DFT results

r²SCAN + T-matrix and Boltzmann transport gives Ca on Ge's site in zinc-blende GeSi (F-43m) (ordered model, charge -2, Ca relaxed off the site, no free-carrier scattering) (remark: this method missed its lab check on dopants that give free carriers; the real, disordered material conducts heat much less well; rough, as an atom is too loosely held to be harmonic) a threshold defect concentration (lowering the lattice thermal conductivity at 300 K by 10%) of 8.3e+17 cm⁻³ and a threshold defect concentration (lowering the lattice thermal conductivity at 300 K by 50%) of 1.5e+19 cm⁻³.